Calculated properties

chalcopyrite ZnGeAs₂ by PET-OMat-S (machine-learned potential) -> Hill-averaged shear modulus GH 37.75 GPa, isotropic Young's modulus in the Voigt–Reuss–Hill (VRH) scheme 92.86 GPa, elastic stiffness coefficient c11 90.89 GPa, elastic stiffness coefficient c12 40.35 GPa, elastic stiffness coefficient c13 39.97 GPa, elastic stiffness coefficient c33 93.22 GPa
MoP (space group P-6m2), -1% biaxial strain in the (10-10) plane by SevenNet-l3i5 (machine-learned potential) -> softest optical mode frequency at q = 0 (negative if unstable) 343.0 1/cm
In₂AlSb₃ (indium aluminum antimonide) (space group #156) by vdW-DF2 -> Hill-averaged shear modulus GH 17.44 GPa, isotropic Young's modulus in the Voigt–Reuss–Hill (VRH) scheme 43.88 GPa, elastic stiffness coefficient c11 56.16 GPa, elastic stiffness coefficient c12 18.82 GPa, elastic stiffness coefficient c13 15.19 GPa, elastic stiffness coefficient c33 61.09 GPa
WHfS₂Te₂ (space group #187), constrained to the WMoS₂Te₂ lattice by PBE+D3(BJ) -> computed band gap 0.0 eV
C (space group Fd-3m) by GGA-PBE -> compression modulus 430 GPa [lab value: bulk modulus 442 GPa (diamond)]
Ag₂MnSnS₄ (silver manganese tin sulfide) (space group #121), (001) in-plane biaxial strain of +2% by GGA-PBEsol -> largest local spin magnetic moment μ_spin 4.108 Bohr magnetons, E(ε) − E(0) 2.629 meV atom⁻¹, mean in-plane normal stress in the tension-positive convention 0.966 GPa
CaCO3 (space group R3m) by GGA-PBE -> calculated density 2.784 g/cm3, nearest-neighbor distance averaged over all atoms 1.515 Å, lattice constant a 5.021 Å, unit-cell parameter c 8.204 Å, mean distance d_avg of the 9 nearest atoms from the Ca site 2.592 Å [lab value: CaCO3 (calcite (Iceland spar), R-3c): density 2.7 g/cm³ (290 K)]
W₄S₃Se₅ (space group #156), (0001) in-plane biaxial strain of -1% by LDA (remark: doubtful) -> electron effective mass 0.51 mₑ
Ba₂NbSnO₆ (barium niobium tin oxide) (space group #123), constrained to the Pb₂NbSnO₆ lattice by BLYP -> density of states N(E) averaged over approximately EF ± 0.2 eV 0.116 states/eV per atom
BaNiGeO₄ (space group #19) by PBE+U -> magnetic moment 0.0 μ_B/atom
Sb₂Se₂Te (space group #166) by LDA (remark: without LO-TO splitting) -> maximum zone-center phonon frequency (no LO-TO splitting) 196 1/cm
PbTiO₃ (lead titanium oxide) (space group #38) by GGA-PBE -> computed band gap 2.1 eV